DFT results

With r2SCAN+rVV10, we obtain for monoclinic (P21/c) ZrO2 with Tb on 18.8% of the cation sites and compensating vacancies on 4.69% of the O sites (stress-free, one quasi-random Zr26Tb6O61 cell) (remark: not checked against measurements) a tr(ε_∞)/3 of 4.66.